Computed values

DFT-PBEsol predicts that Pt2Cu3 (space group P42/m) has a DOS within ~0.4 eV of E_F of 0.653 states/eV per atom.
DFT-r2SCAN gives Ni substituting for Au in purple plague (AuAl2) (space group Fm-3m) (1 in 8) a DOS within ~0.4 eV of E_F of 0.301 states/eV per atom.
DFT (LDA) predicts that P_S (3-fold site) in MgTi4S8 (space group R-3m) (site fraction 1/32) has a DOS within ~0.4 eV of E_F of 0.447 states/eV per atom.
r2SCAN+SOC gives Mg_Pd in kotulskite (PdTe) (space group P63/mmc) (site fraction 1/16) a DOS within ~0.4 eV of E_F of 0.504 states/eV per atom.